At the HSE06 hybrid DFT level, Zr4PdAg in Cmmm shows a density of states within about 0.2 eV of the Fermi energy of 0.338 states/eV per atom, a shear modulus (VRH average) of 52.47 GPa, a Hill Young's modulus EH of 137.1 GPa, a VRH Poisson's ratio of 0.306, an isotropic aggregate VP of 4.920 km s⁻¹ and a S-wave velocity of the polycrystalline material of 2.602 km s⁻¹.

According to WC, Ir2PtNi in I-4m2 (+0.75% biaxial strain in the (001) plane) has a density of states within about 0.2 eV of the Fermi energy of 1.194 states/eV per atom and a mean magnitude of the group velocity on the Fermi surface of 3.339 10⁵ m/s.

At the r2SCAN meta-GGA level, V4ZnInN2 in P-6m2 shows a density of states within about 0.2 eV of the Fermi energy of 0.705 states/eV per atom.

According to r2SCAN meta-GGA, Nb2Ag in I4/mcm (remark: doubtful: the average over energy may be far from the value at the Fermi level itself, and can even change the other way) has a density of states within about 0.2 eV of the Fermi energy of 1.101 states/eV per atom.

At the HSEsol level, Ta3Ru in Fm-3m shows a density of states within about 0.2 eV of the Fermi energy of 0.514 states/eV per atom and a mean magnitude of the group velocity on the Fermi surface of 5.437 10⁵ m/s.

At the vdW-DF2 level, MgLu3Y2 in P4/mmm shows a density of states within about 0.2 eV of the Fermi energy of 1.489 states/eV per atom, a shear modulus (VRH average) of 21.22 GPa, a Hill Young's modulus EH of 54.33 GPa, a single-crystal elastic constant C11 of 71.04 GPa, a single-crystal elastic constant C12 of 20.03 GPa and a single-crystal elastic constant C13 of 34.82 GPa.

According to HSE06 hybrid DFT, NbAu4 in I4/m (-2.4% uniaxial strain along [001], other dimensions held) has a density of states within about 0.2 eV of the Fermi energy of 0.635 states/eV per atom, a strain energy of 7.371 meV per atom and a stress along the uniaxial loading direction (positive for tension) of -5.753 GPa.

At the optB88-vdW level, HfZrSe2Te2 in P-3m1 (-1% biaxial strain in the (0001) plane) shows a density of states within about 0.2 eV of the Fermi energy of 0.275 states/eV per atom, a strain energy of 2.122 meV per atom and a mean in-plane stress (negative in compression) of -1.104 GPa.

At the optB88-vdW level, Cu2Si in Immm shows a density of states within about 0.2 eV of the Fermi energy of 0.276 states/eV per atom, a mean magnitude of the group velocity on the Fermi surface of 9.132 10⁵ m/s, a Drude ħω_p (rms average over x, y and z) of 7.793 eV and a direction-averaged ρλ of 8.449 10⁻¹⁶ Ω m².

According to DFT (PBEsol), δ-AuSn in P63/mmc (+3% uniaxial strain along [1-100], other dimensions held) has a density of states within about 0.2 eV of the Fermi energy of 0.338 states/eV per atom, a mean magnitude of the group velocity on the Fermi surface of 11.26 10⁵ m/s, a strain energy of 6.651 meV per atom and a stress along the uniaxial loading direction (positive for tension) of 3.074 GPa.

According to LDA (VWN), EuAgSF in P4/nmm has a density of states within about 0.2 eV of the Fermi energy of 2.723 states/eV per atom, a spin polarization P close to the Fermi level of 97.94 % and a highest spin moment of any atom of 6.702 μ_B.

According to MS2, Sc4TiO4 in I4/m (on the lattice of Sc4TiN4) has a density of states within about 0.2 eV of the Fermi energy of 0.639 states/eV per atom.

At the PBEsol+SOC level, Ti3RhAl3Sn2 in P-62m (on the lattice of Sc3RhAl3Sn2) shows a density of states within about 0.2 eV of the Fermi energy of 1.028 states/eV per atom, a highest spin moment of any atom of 0.349 μ_B and a largest magnitude of the atomic orbital moment μL of 0.008 μ_B.

At the vdW-DF-C09 level, BaMgIn3 in I-4m2 (+1% biaxial strain in the (001) plane, other dimensions held) shows a density of states within about 0.2 eV of the Fermi energy of 0.333 states/eV per atom, a strain energy of 1.701 meV per atom and a mean in-plane stress (negative in compression) of 0.843 GPa.

At the r2SCAN meta-GGA level, Cu2HgSnSTe3 in Cm (at 4.5 GPa) shows a density of states within about 0.2 eV of the Fermi energy of 0.039 states/eV per atom.

According to DFT (PBEsol), Ti2Zr2GeSi in P4mm (remark: doubtful: the average over energy may be far from the value at the Fermi level itself, and can even change the other way) has a density of states within about 0.2 eV of the Fermi energy of 0.754 states/eV per atom.

At the r²SCAN+SOC level, Ti2WPd3Ge3 in Amm2 shows a density of states within about 0.2 eV of the Fermi energy of 0.680 states/eV per atom.

At the DFT (PBEsol) level, τ-manganese aluminum (+1% uniaxial strain along [100], other dimensions held) shows a density of states within about 0.2 eV of the Fermi energy of 0.543 states/eV per atom, a mean magnitude of the group velocity on the Fermi surface of 4.583 10⁵ m/s, a spin polarization P close to the Fermi level of -39.96 %, a highest spin moment of any atom of 2.327 μ_B, a strain energy of 1.171 meV per atom and a stress along the uniaxial loading direction (positive for tension) of 2.978 GPa. As measured, unstrained MnAl (τ, P4/mmm) has an ordered moment of 1.94 μB (for Mn).

According to DFT (PBEsol), InSnSb in P3m1 (+1.5% uniaxial strain along [0001], other dimensions held) has a density of states within about 0.2 eV of the Fermi energy of 0.399 states/eV per atom and a mean magnitude of the group velocity on the Fermi surface of 8.861 10⁵ m/s.

At the DFT-LDA level, Hf2MnRh in P4/mmm shows a density of states within about 0.2 eV of the Fermi energy of 0.322 states/eV per atom and a mean magnitude of the group velocity on the Fermi surface of 3.780 10⁵ m/s.

According to vdW-DF3-opt1, CuTl2PSe2 in I-4m2 has a density of states within about 0.2 eV of the Fermi energy of 0.120 states/eV per atom.

According to HSEsol, Sc2AuZnSi2 in P-6m2 (on the lattice of La2AuZnSi2) has a density of states within about 0.2 eV of the Fermi energy of 0.447 states/eV per atom.

At the r²SCAN+rVV10 level, HfFeGa5 in P4/mmm shows a density of states within about 0.2 eV of the Fermi energy of 0.340 states/eV per atom.

According to r2SCAN meta-GGA, dimanganese arsenide in P4/nmm (+3% uniaxial strain along [100]) has a density of states within about 0.2 eV of the Fermi energy of 0.527 states/eV per atom, a spin polarization P close to the Fermi level of -13.60 % and a highest spin moment of any atom of 4.036 μ_B. When unstrained Mn2As (P4/nmm) is measured, the ordered moment is 3.7 μB (for Mn, site I, neutron diffraction).

According to HSE12s, Rh7Sn in Fm-3m (remark: doubtful) has a density of states within about 0.2 eV of the Fermi energy of 0.883 states/eV per atom.

According to DFT-LDA, WFe5 in P-62m has a density of states within about 0.2 eV of the Fermi energy of 1.179 states/eV per atom.

At the HSE06 hybrid DFT level, cobalt monosilicide in Pnma (-1.2% biaxial strain in the (001) plane) shows a density of states within about 0.2 eV of the Fermi energy of 0.169 states/eV per atom, a strain energy of 4.065 meV per atom and a mean in-plane stress (negative in compression) of -4.965 GPa.

According to r²SCAN+D3(BJ)-ATM, CrB-type yttrium monosilicide in Cmcm has a density of states within about 0.2 eV of the Fermi energy of 0.479 states/eV per atom and a mean magnitude of the group velocity on the Fermi surface of 4.724 10⁵ m/s.

At the HSE06 hybrid DFT level, Cd4SnS5 in I4/mmm shows a density of states within about 0.2 eV of the Fermi energy of 0.063 states/eV per atom.

At the SCAN+rVV10 level, Ni5SiAs in P4/mmm (-1% uniaxial strain along [001]) shows a density of states within about 0.2 eV of the Fermi energy of 0.545 states/eV per atom.

According to WC, InGa2BSb4 in Pm (+3% biaxial strain in the (001) plane) (remark: doubtful: the average over energy may be far from the value at the Fermi level itself, and can even change the other way) has a density of states within about 0.2 eV of the Fermi energy of 0.068 states/eV per atom.

According to r2SCAN meta-GGA, Ta4WRu in P4/mmm has a density of states within about 0.2 eV of the Fermi energy of 0.482 states/eV per atom, a Drude ħω_p (rms average over x, y and z) of 5.425 eV, an in-plane Drude plasma frequency of 5.983 eV, a c-axis unscreened plasma energy of 4.086 eV, a direction-averaged ρλ of 11.27 10⁻¹⁶ Ω m² and a product of resistivity and electron mean free path in the ab plane of 8.958 10⁻¹⁶ Ω m².